| formula | symmetry | system | theory | remark | result |
|---|---|---|---|---|---|
| ordered In1.5Al0.5O3 | R-3, No. 148 | Co atom occupying an In lattice site | HSE06 | - | transition level above valence band (+2/+1) 0.01 eV; transition level below conduction band (+2/+1) 3.33 eV; transition level above valence band (+1/0) 0.39 eV; transition level below conduction band (+1/0) 2.95 eV; transition level above valence band (0/-1) 1.90 eV; transition level below conduction band (0/-1) 1.43 eV |
| ordered AgGaTe0.5Se1.5 | C2, No. 5 | Fe atom occupying a Ga lattice site | DD-RSH-CAM | - | transition level above valence band (0/-1) 0.57 eV; transition level below conduction band (0/-1) 1.18 eV |
| BaGa4O7 | P63/m, No. 176 | (0001)-oriented surface, Ga termination above 3 O, from the bulk band edges | HSE06 | - | electron affinity 2.87 eV |
| ordered Mg0.25Hg0.75S | P-43m, No. 215 | F atom occupying a S lattice site | r2SCAN+rVV10 with HSE06 band edges | - | transition level above valence band (+1/0) 1.36 eV; transition level below conduction band (+1/0) 0.01 eV |
| Ba3NF3 | P21/m, No. 11 | (001)-oriented surface, F termination above Ba | r²SCAN | - | calculated gap at face 0.99 eV |
| La3Pt4Ga4 | Immm, No. 71 | (011)-oriented surface, LaGa termination above Pt | r²SCAN | - | outer atoms move out from slab middle (Ga) -0.17 Å; outer atoms move out from slab middle (La) -0.11 Å |
| Na14Mn2O9 | P-3, No. 147 | (2-1-11)-oriented surface, Na termination above Na and Na3Mn, from the bulk band edges | r2SCAN+U | - | ionization energy 2.29 eV |
| ordered Hf0.5Zr0.5O2 | Pc, No. 7 | complex of a F atom occupying an O lattice site and interstitial O, an ordered alloy | HSE06 | the host may rearrange around F_O–O_i(+1) | binding energy (positive if they attract) (F_O(+1) + O_i(0) → F_O–O_i(+1)) 0.13 eV |